{"formula": "Ta3WC2N2", "sg": "Cm", "case": "-2.4% biaxial strain in the (100) plane", "xc": "TPSS", "density of states within about 0.2 eV of the Fermi level [states/eV per atom]": 0.360}
{"formula": "cobalt platinum germanide CoPtGe₂", "sg": "No. 4", "xc": "revPBE", "density of states within about 0.2 eV of the Fermi level [states/eV per atom]": 0.465}
{"formula": "gallium carbide GaC", "sg": "No. 194", "xc": "WC", "density of states within about 0.2 eV of the Fermi level [states/eV per atom]": 0.393}
{"formula": "platinum cadmium germanide Pt₃Cd₃Ge₂", "sg": "No. 25", "case": "on the lattice of Pt3Cd3In2", "xc": "PBE", "remark": "doubtful", "density of states within about 0.2 eV of the Fermi level [states/eV per atom]": 0.479}
{"formula": "IrPt intermetallic", "sg": "No. 123", "xc": "PBEsol", "density of states within about 0.2 eV of the Fermi level [states/eV per atom]": 1.370, "mean Fermi velocity [10⁵ m/s]": 4.557}
{"formula": "AgGaO2", "sg": "P4/mmm", "xc": "r2SCAN+D3(BJ)", "remark": "doubtful", "density of states within about 0.2 eV of the Fermi level [states/eV per atom]": 0.116}
{"formula": "SrNb2C2", "sg": "P2/m", "case": "-3% biaxial strain in the (001) plane", "xc": "r2SCAN", "density of states within about 0.2 eV of the Fermi level [states/eV per atom]": 0.585, "energy relative to the unstrained cell [meV/atom]": 20.20, "mean in-plane stress, positive in tension [GPa]": -5.872}
{"formula": "Ti3PtSi4", "sg": "Pm", "xc": "PBEsol", "density of states within about 0.2 eV of the Fermi level [states/eV per atom]": 0.637}
{"formula": "As1 In2 Na4 Sb1", "sg": "No. 123", "xc": "PBE", "remark": "doubtful", "density of states within about 0.2 eV of the Fermi level [states/eV per atom]": 0.478}
{"formula": "NiMn intermetallic", "sg": "No. 166", "xc": "PBEsol", "remark": "doubtful", "density of states within about 0.2 eV of the Fermi level [states/eV per atom]": 1.670, "mean Fermi velocity [10⁵ m/s]": 2.763}
{"formula": "cubic Laves phase YIr₂", "case": "-1.5% biaxial strain in the (001) plane, other dimensions held", "xc": "LDA (VWN)", "density of states within about 0.2 eV of the Fermi level [states/eV per atom]": 0.576}
{"formula": "vanadium tin sulfide VSn₂S₆", "sg": "No. 164", "case": "at 2 GPa", "xc": "rev-vdW-DF2", "remark": "doubtful: the average over energy may be far from the value at the Fermi level itself, and can even change the other way", "density of states within about 0.2 eV of the Fermi level [states/eV per atom]": 0.310}
{"formula": "PtPdNi2", "sg": "I4/mmm", "xc": "WC", "density of states within about 0.2 eV of the Fermi level [states/eV per atom]": 1.533, "mean Fermi velocity [10⁵ m/s]": 2.596, "spin polarisation near the Fermi level [%]": -64.00, "largest spin moment on one atom [μB]": 0.780}
{"formula": "CdGeAs4P2", "sg": "P-6m2", "case": "at 6 GPa", "xc": "PBEsol", "density of states within about 0.2 eV of the Fermi level [states/eV per atom]": 0.296}
{"formula": "ZnSiAs2", "sg": "P3m1", "xc": "LDA", "density of states within about 0.2 eV of the Fermi level [states/eV per atom]": 0.210, "mean Fermi velocity [10⁵ m/s]": 4.180}
{"formula": "Ca1 Ge1 Sb2 Zn1", "sg": "No. 187", "case": "on the lattice of CaZnGeAs2", "xc": "LAK", "density of states within about 0.2 eV of the Fermi level [states/eV per atom]": 0.321}